Calculated properties

When V_O in a-InGaZnO<sub>4</sub> (168-atom sample no. 7) is calculated with HSE06 (relaxed in HSE06) (remark: a learned potential made the glass; not checked against measurements; corrected for the glass's own relaxation), the percolation barrier for migration, referenced to the deepest site, charge +2 is 1.50 eV.